Simulation summary

With transition-state theory on optB88-vdW//r2SCAN+rVV10 (no better than guessing on published processes), we obtain for the initial uptake of tetrakis(dimethylamido)hafnium after the inhibitor butylphosphonic acid (100 Pa; a layer with a one-molecule gap in each cell wherever it stays) on clean Mo(110) vs. amorphous HfO2 with 6.7 OH/nm² (p_precursor = 10 Pa) (remark: r2SCAN+rVV10 missed its lab check on sticking probabilities; first steps on ideal surfaces, not a film's selectivity; one patch of a glass that a learned potential made; this approach missed its lab check on selectivity; uptake on HfO2 may be too high; uptake on Mo(110) may be too low) a log10 of the uptake rate on Mo(110) over that on HfO2 (150 °C) of -46.1 and a log10 of the uptake rate on Mo(110) over that on HfO2 (250 °C) of -38.9.